Calculated properties

Ca-Pd-Al compound CaPd₂Al₃ (P6/mmm), crystal structure from r2SCAN by HSE06 → resistivity–mean free path product for transport along a, constant-λ approximation 22.3 ×10⁻¹⁶ Ω m², ρ₀λ product along c (constant mean free path approximation) 13.6 ×10⁻¹⁶ Ω m², product of bulk resistivity and electron mean free path ρ0λ (constant λ, conductivity averaged over directions) 18.4 ×10⁻¹⁶ Ω m²
H/Si(110) surface, H-covered everywhere but the reaction site, reaction Cl* + H* → HCl(g) (recombinative desorption) at two top atoms that surface each other across a trough (Si-Cl and Si-H), surface cell area 1.25 nm² by r2SCAN+rVV10 → ZPE correction to the barrier -0.13 eV, zero-point correction to ΔE_rxn, to the separated products -0.08 eV
amorphous InGaZnO₄ generated with a cooling rate of 3 K/ps, Ga atom (bonded to 5 O; to 4 O without the defect; 3.65 Å from the defect) at an O vacancy holding one H (charge -1; as H on metal; the missing O was bonded to 1 In, 1 Ga and 2 Zn; nearest metals Ga at 1.2 Å, Ga at 1.7 Å, Ga at 2.8 Å, Zn at 3.0 Å and In at 3.3 Å) by HSE06 on r2SCAN geometries (remark: such values missed their lab check; a learned potential made the glass; it may ionize in a larger cell; metals trap two of the electrons, and in HSE06 such forms are almost never as stable as charge +1) → gallium-71 quadrupolar coupling C_Q 18.6 MHz
gas-phase DEA reaction e⁻ + CuH → Cu + H⁻ by r2SCAN-D4//ωB97X-D3(BJ) (remark: not checked against measurements) → thermochemical threshold at 0 K 2.12 eV